| crystal | symmetry | case | method | remark | result |
|---|---|---|---|---|---|
| Mo₆RhAl | Pm3̄ | - | DFT-HSE06 | doubtful: the average over energy may be far from the value at the Fermi level itself, and can even change the other way | mean density of states in a window of roughly ±0.2 eV centred on EF 0.581 states/eV per atom |
| Sn₂CuIn | P4/mmm | - | DFT-HSE06 | - | mean density of states in a window of roughly ±0.2 eV centred on EF 0.323 states/eV per atom |
| Zn₆InSn | P6̄m2 | - | AM05 | doubtful | mean density of states in a window of roughly ±0.2 eV centred on EF 0.343 states/eV per atom |
| IrGe2 | Pnnm | - | DFT-HSE06 | - | mean density of states in a window of roughly ±0.2 eV centred on EF 0.291 states/eV per atom |
| hexagonal gallium(II) telluride | P6₃/mmc | +2.4% uniaxial strain along [1-100] | DFT (LDA) | - | mean density of states in a window of roughly ±0.2 eV centred on EF 0.021 states/eV per atom; ΔE vs. the undeformed cell 3.559 meV per atom; uniaxial normal stress (compression negative) 1.612 GPa |
| ScGe₂ (scandium digermanide) | Cmcm | +3.6% uniaxial strain along [001] | DFT-r2SCAN | - | mean density of states in a window of roughly ±0.2 eV centred on EF 0.369 states/eV per atom; ΔE vs. the undeformed cell 11.29 meV per atom; uniaxial normal stress (compression negative) 5.468 GPa |
| VPt₂S₅Se | P3m1 | - | DFT (LDA) | - | mean density of states in a window of roughly ±0.2 eV centred on EF 0.235 states/eV per atom; spin polarization near EF 52.69 %; maximum local spin moment 0.992 μ_B |
| Hf₄SiC₂As | P6̄m2 | - | r2SCAN+SOC | - | mean density of states in a window of roughly ±0.2 eV centred on EF 0.335 states/eV per atom |
| SrHfAu₂ | P4/mmm | - | DFT-r2SCAN | - | mean density of states in a window of roughly ±0.2 eV centred on EF 0.658 states/eV per atom |
| Hf₂TiZrN₄ | P2/m | - | HSE03 | - | mean density of states in a window of roughly ±0.2 eV centred on EF 0.336 states/eV per atom |
| Ta₅Mo₂ | I4/mmm | - | DFT (LDA) | - | mean density of states in a window of roughly ±0.2 eV centred on EF 1.018 states/eV per atom |
| NiCu₂ | P3̄m1 | +1.5% uniaxial strain along [11-20] | WC | - | mean density of states in a window of roughly ±0.2 eV centred on EF 0.600 states/eV per atom; average electron speed at the Fermi level 4.719 10⁵ m/s |